Calculated properties

With r²SCAN+rVV10, we obtain for one triplet O2 molecule in amorphous Al2O3 (at one cell's bottleneck, in a ring of 5 Al and 5 O atoms, centred 1.92 Å from the nearest atom of the undisturbed glass, closest contact O to Al 2.14 Å, at the transition state) (remark: a learned potential made the glass; the search can miss sites where the gas takes an electron or reacts; for the intact gas, which may also react with the glass; the gas is partly an ion, which semilocal DFT favours; some of the gas's spin passes to the glass; a lower path may be missing) a harmonic wavenumber of the guest with the glass held still (highest mode) of 1260 cm-1, a harmonic wavenumber of the guest with the glass held still (2nd highest mode) of 420 cm-1, a harmonic wavenumber of the guest with the glass held still (3rd highest mode) of 380 cm-1, a harmonic wavenumber of the guest with the glass held still (4th highest mode) of 300 cm-1 and a harmonic wavenumber of the guest with the glass held still (5th highest mode) of 250 cm-1. Calculations on the etch step *GaCl + *N + HF(g) + H2O(g) → *GaCl-F + *N-H + H2O(g), where F is shared with Ga and Ga (HF splitting its H-F bond over GaCl and N, with H2O as the proton's relay) on GaN(0001) at θ(Cl) = 0.75 ML with respect to top-layer Ga (at a site where one N atom starts bonded to Ga at 1.93, Ga at 1.94, Ga at 1.95, Ga at 1.98 Å, 1.05 nm² cell) with r²SCAN+rVV10 (remark: other bonds change too; the polar slab has an unscreened field; the saddle covers only a later part of the step) yield a zero-point correction to the activation barrier (from the adsorbed state) of -0.10 eV and a zero-point correction to the transition-state energy (relative to the separated reactants) of 0.07 eV. Calculations on Hf on the In site (Hf_In) in ordered In0.25Al0.75As (space group P-43m, no. 215) (an ordered alloy) with DD-RSH-CAM (remark: a further charge may be stable; this method missed its lab check) yield a highest stable charge of 1 e and a lowest stable charge of 0.00 e. With HSE, we obtain for As on O's site in bixbyite In2O3 (space group Ia-3) (net spin 0 μB at charge +3 and 1 μB at charge +2, in a metastable form at charge +3) (remark: it has rearranged away from the named sites; a lower electronic state was found; one charge is never the lowest (negative U); one vibration describes it poorly; from an extrapolated curve; such barriers missed their lab check, and real ones can be far lower) a classical capture barrier from the configuration-coordinate curves (electron capture at charge +3) of 0.53 eV and a Marcus capture barrier (electron capture at charge +3) of 0.30 eV. Calculations on the aqueous reaction HF + H12OSi6 (SMILES O[SiH]1[SiH2][SiH2][SiH2][SiH2][SiH2]1) → SiHF(OH)(SiH2SiH2SiH2SiH2SiH3) (undissociated molecules at 1 mol/L in pure water, no explicit solvent) with DLPNO-CCSD(T)/CBS//B3LYP-D4 plus ωB97M-V/SMD solvation (remark: checked against only a few measurements; the continuum hydrates HF too weakly) yield a Gibbs energy of reaction at 25 °C of -102.9 kJ/mol. Calculations on Se-doped AlN (P63mc, 2.78% of N sites substituted, 1.3×10²¹ cm⁻³) (periodic array of neutral dopants, at the undoped r2SCAN lattice, site symmetry m, no spin-orbit coupling) with LAK on r²SCAN geometries (remark: not checked against measurements) yield a band velocity relative to the undoped band's (corrected for the array's band folding, conduction band, at the level that one electron per dopant would reach) of 0.91, a spectral weight kept by the unfolded band (conduction band, at the level that one electron per dopant would reach) of 72 %, a share of the band on Se (conduction band, at the level that one electron per dopant would reach) of 1.7 % and a share of the band on the replaced atom before doping (conduction band, at the level that one electron per dopant would reach) of 0.9 %. Calculations on an O atom (bonded to 2 In and 1 Zn; 2.46 Å from the defect) at an O vacancy with two H 3.6 and 3.9 Å away (charge +2; as one H on metal and a hydroxyl; the missing O was bonded to 1 In and 3 Zn; the metals nearest to the vacant site are Zn at 1.7 Å, Zn at 2.2 Å, Zn at 2.2 Å, In at 2.5 Å and Zn at 3.0 Å) in amorphous oxide with a metal composition of In:Ga:Zn = 2:1:3 with r²SCAN (remark: such values missed their lab check; a learned potential made the glass) yield a quadrupole coupling C_Q of ¹⁷O of 5.47 MHz and a field-gradient asymmetry η of 0.64. Calculations on a gain peak (mostly the Si-H stretch of SiH bonded to two Ge and Si) in the infrared difference spectrum (after less before, reacting groups only, field normal to the surface, 20 cm-1 line width) of the step Si2H6(g) → Si2H5* + H* (at the two atoms of one dimer (bare Si and bare Si)) on clean 2×1-reconstructed Si0.25Ge0.75(001) surface (2.5 nm² cell) with r²SCAN+rVV10 (remark: not checked against measurements; the product may have lower forms) yield an infrared intensity gained (per cell, as that of one line of the same height) of 11 km/mol.